First-principles data

When gaseous FeI(CO)3 (name: tricarbonyliodoiron) is calculated with G0W0@ωB97X-D3(BJ)//ωB97X-D3(BJ) (remark: not checked against measurements; a ground state's spin is unsure), the electron binding energy of occupied level 19, numbered downward from the highest with degenerate levels taken together is 19.6 eV, the electron binding energy of occupied level 20, numbered downward from the highest with degenerate levels taken together is 19.8 eV, the electron binding energy of occupied level 21, numbered downward from the highest with degenerate levels taken together is 20.4 eV and the electron binding energy of occupied level 22, numbered downward from the highest with degenerate levels taken together is 35.7 eV.
When Na-Ga co-doped wurtzite ZnO with 4.17% Na and 4.17% Ga on the cation sites (stress-free, single Zn₄₄Na₂Ga₂O₄₈ special quasirandom structure, collective polarization reversal through the hexagonal-BN-like intermediate) is calculated with r2SCAN+rVV10, the transition-state cell volume normalised by the number of cation sites is 22.49 Å^3, the lattice parameter ratio c/a of the transition-state structure is 1.294 and the calculated band gap (at the transition state) is 1.32 eV.
We ran r2SCAN+rVV10 on the etch step *GaCl2 + Cl2(g) → *GaCl2-Cl + Cl (on 1 P), where Cl is shared with Ga (Cl2 splitting its Cl-Cl bond; once the site has reacted with 2 Cl2) on adsorbate-free GaP(110) (in-plane cell area of 1.25 nm²) (remark: the molecule first splits at other atoms; the saddle covers only a later part of the step) and found that its Ga-Cl distance at the transition state (a bond that the reaction forms) is 2.71 Å and its TS bond distance of the Cl–Cl bond cleaved in the reaction is 3.56 Å.
When a C vacancy near the interface of Al2O3 on 4H-SiC(0001) (5.9 Å into the 4H-SiC from interface 2, the C face, (000-1), of 4H-SiC against Al2O3, at a site bonded to 4 Si) is calculated with TASK (remark: one site in one model; the same calculation in HSE06 missed its lab check), the effective correlation energy U_eff at charge state +1 is 0.08 eV, the effective correlation energy U_eff at charge state 0 is 1.20 eV and the effective correlation energy U_eff at charge state -1 is -0.20 eV.
We ran HISS on Al on Si's site near the interface of SiO2 on Si0.75Ge0.25(001) strained to Si (1.3 Å into the amorphous SiO2 from interface 1, at a site bonded to 4 O, Fermi level at the VBM of Si0.75Ge0.25, against fcc Al and Si) (remark: one site in one model; a hybrid's energy for a metal is a doubtful reference; not checked against measurements) and found that its defect formation energy E_f for q = -1 is 0.22 eV.
We ran HSE06 on interstitial C in ZrSiO4 (space group I41/amd) (remark: a lower state may be missing; this method missed its lab check) and found that its highest stable defect charge state is 4 e and its minimum stable charge q_min is -2 e.
We ran r²SCAN on a Nᵢ center in IrO₂ (space group P4₂/mnm) (ground-state configuration, N kicks out O and occupies its site, 1 O neighbours, host O off lattice sites, N supplied by NH₃ with H₂ evolved) (remark: not checked against measurements) and found that its solution energy without ZPE correction is 5.05 eV and its zero-point-corrected energy of solution ΔE_sol is 4.67 eV.
When the recoil ejection of MoO from the surface of monolayer of MoS2, then modified (S replaced by 2 O: 8.6 per nm²) (Mo at z_top − 3.35 Å (z_top = highest atom), MoO kicked as one unit along the outward normal with its shared ligands, bonded to the surface via 3 Mo-S, 3 Mo-O and 1 O-Mo, A = 1.40 nm², T = 0 K) is calculated with PBEsol on r2SCAN geometries (remark: not checked against measurements), the energy cost of removing a neutral MoO group with both fragment and surface held rigid is 14.05 eV.